Simulation summary

Boltzmann equation in r2SCAN predicts that Ca2FeTaO6 in P21/m (remark: without scattering by spins) has a ratio of the best direction's lattice thermal conductivity to the worst's at 300 K by the Boltzmann equation in r2SCAN of 1.34, a lattice thermal conductivity in its worst direction at 300 K by the Boltzmann equation in r2SCAN of 3.48 W/(m K) and a mean lattice thermal conductivity in r2SCAN at 300 K of 4.04 W/(m K).

Boltzmann equation in r2SCAN predicts that HfAsTe in Immm (remark: without scattering by electrons; metallic, and in good metals electrons carry most of the heat; the lattice part leaves out scattering by electrons, so may be too high) has a ratio of the best direction's lattice thermal conductivity to the worst's at 300 K by the Boltzmann equation in r2SCAN of 1.43, a lattice thermal conductivity in its worst direction at 300 K by the Boltzmann equation in r2SCAN of 9.72 W/(m K) and a mean lattice thermal conductivity in r2SCAN at 300 K of 12.31 W/(m K).

Boltzmann equation in r2SCAN predicts that Rh<sub>2</sub>Er<sub>5</sub>O<sub>12</sub> in #12 (remark: without scattering by electrons or spins) has a ratio of the best direction's lattice thermal conductivity to the worst's at 300 K by the Boltzmann equation in r2SCAN of 1.63, a lattice thermal conductivity in its worst direction at 300 K by the Boltzmann equation in r2SCAN of 6.22 W/(m K) and a mean lattice thermal conductivity in r2SCAN at 300 K of 8.01 W/(m K).

Boltzmann equation in r2SCAN gives Cu2ZnGeTe3S in Cm (remark: without scattering by electrons) a ratio of the best direction's lattice thermal conductivity to the worst's at 300 K by the Boltzmann equation in r2SCAN of 1.18, a lattice thermal conductivity in its worst direction at 300 K by the Boltzmann equation in r2SCAN of 5.96 W/(m K) and a mean lattice thermal conductivity at 300 K by the Boltzmann equation in r2SCAN of 6.64 W/(m K).

Boltzmann equation in r2SCAN predicts that Cu2CdSiSe2S2 in C2 has a ratio of the best direction's lattice thermal conductivity to the worst's at 300 K by the Boltzmann equation in r2SCAN of 1.21, a lattice thermal conductivity in its worst direction at 300 K by the Boltzmann equation in r2SCAN of 2.90 W/(m K), a mean width of the phonons, as a share of their frequency, in r2SCAN at 300 K of 3.4 % and a mean lattice thermal conductivity at 300 K by the Boltzmann equation in r2SCAN of 3.28 W/(m K).

Boltzmann equation in r2SCAN predicts that CoSrBaN<sub>2</sub> in #12 (remark: without scattering by spins) has a ratio of the best direction's lattice thermal conductivity to the worst's at 300 K by the Boltzmann equation in r2SCAN of 1.73, a lattice thermal conductivity in its worst direction at 300 K by the Boltzmann equation in r2SCAN of 2.73 W/(m K) and a mean lattice thermal conductivity in r2SCAN at 300 K of 3.82 W/(m K).

Boltzmann equation in r2SCAN gives In<sub>3</sub>Sc<sub>7</sub>N<sub>2</sub> in #65 (remark: without scattering by electrons; metallic, and in good metals electrons carry most of the heat; the lattice part leaves out scattering by electrons, so may be too high) a ratio of the best direction's lattice thermal conductivity to the worst's at 300 K by the Boltzmann equation in r2SCAN of 2.01, a lattice thermal conductivity in its worst direction at 300 K by the Boltzmann equation in r2SCAN of 4.28 W/(m K), a mean lattice thermal conductivity at 300 K by the Boltzmann equation in r2SCAN of 7.13 W/(m K) and a mean lattice thermal conductivity in r2SCAN at 300 K in grains of 20 nm of 2.72 W/(m K).

Boltzmann equation in r2SCAN+rVV10 predicts that GaLa<sub>2</sub>Te in #63 (remark: without scattering by electrons or spins; metallic, and in good metals electrons carry most of the heat; the lattice part leaves out scattering by electrons, so may be too high) has a ratio of the best direction's lattice thermal conductivity to the worst's at 300 K by the Boltzmann equation in r2SCAN of 2.89, a lattice thermal conductivity in its worst direction at 300 K by the Boltzmann equation in r2SCAN of 2.26 W/(m K) and a mean lattice thermal conductivity in r2SCAN with dispersion forces at 300 K of 4.99 W/(m K).